Within HSE06, CdAl4Sb4Se (space group R3m, no. 160) is found to have a formation energy from the elements of -0.39 eV/atom. TiSTe (space group P-3m1, no. 164) (-4.5% equibiaxial strain in (0001), other strain components zero) was studied in HSE06, where its electronic density of states near the Fermi level (within about 0.2 eV) equals 0.363 states/eV per atom. HfCoZn (space group Cmcm, no. 63) was studied in HSE06, where its electronic density of states near the Fermi level (within about 0.2 eV) equals 0.355 states/eV per atom, its modulus of rigidity (Hill average) equals 76.52 GPa, its aggregate Young's modulus Y (VRH) equals 197.2 GPa, its Voigt-Reuss-Hill Poisson ratio ν_VRH equals 0.289, its speed of sound (longitudinal, polycrystalline) equals 4.793 km/s and its polycrystalline transverse sound velocity equals 2.612 km/s. Within LDA, RbCoSe2 (space group I-4m2, no. 119) is found to have a volume per atom of 23.5 Å³ per atom. Within SCAN+rVV10, In2AlAs2Sb (space group P3m1, no. 156) is found to have a formation energy from the elements of -0.25 eV/atom. BaNi3O4 (space group Cmmm, no. 65) (constrained to the BaCu3O4 lattice) was studied in r²SCAN (remark: doubtful: the run may have ended in a false, metastable or unconverged electronic or spin state; without LO-TO splitting), where its highest-frequency Γ mode without LO–TO splitting equals 582 cm^-1. Within LDA, carborundum (space group P6_3/mmc, no. 194) is found to have an electronic density of states near the Fermi level (within about 0.2 eV) of 0.124 states/eV per atom and an energy per atom referenced to the P63mc structure of 732.5 meV/atom. AlRh6Si4 (space group P-6m2, no. 187) was studied in PBEsol, where its softest optical mode frequency at q = 0 (negative if unstable) equals 63.72 cm^-1, its ρ_ph(300 K) in the ab plane equals 42.33 uOhm cm, its phonon-induced electrical resistivity in the c direction at 300 K equals 49.68 uOhm cm, its electron-phonon coupling constant λ equals 0.464 and its electronic mean free path at T = 300 K equals 4.114 nm. BaGa2Te4 (space group P4/nbm, no. 125) was studied in HSE06, where its theoretical energy band gap equals 1.29 eV. Within B1WC, MgCdZn4Se4STe (space group P1, no. 1) (remark: doubtful: it includes the strain energy of another functional's geometry) is found to have a mixing energy relative to Mg2Zn4Se4STe and Cd2Zn4Se4STe in the P1 structure of 3.284 meV/atom. Within SevenNet-0 (machine-learned potential), LiCu2AsS4 (space group I-42m, no. 121) is found to have a volume per atom of 19.3 Å³ per atom. Rb2ThPbSeS3 (space group Pm, no. 6) was studied in PBEsol (remark: without LO-TO splitting), where its highest-frequency Γ mode without LO–TO splitting equals 272 cm^-1.